| compound | symmetry | system | method | d(W–W) (most elongated W–W bond, tensile strain ε = 0%) [angstrom] | d(W–W) (most elongated W–W bond, tensile strain ε = 1%) [angstrom] | d(W–W) (most elongated W–W bond, tensile strain ε = 2.5%) [angstrom] | d(W–W) (most elongated W–W bond, tensile strain ε = 5%) [angstrom] | d(W–W) (most elongated W–W bond, tensile strain ε = 7.5%) [angstrom] | d(W–W) (most elongated W–W bond, tensile strain ε = 10%) [angstrom] |
|---|---|---|---|---|---|---|---|---|---|
| wolfram | Im3̄m | ordered Y-for-W substitution (1 per 16 W sites), uncharged W₁₅Y ordered cell, symmetry Pm-3m, pulled along [100] under uniaxial stress | r2SCAN | 3.253 | 3.289 | 3.344 | 3.437 | 3.535 | 3.638 |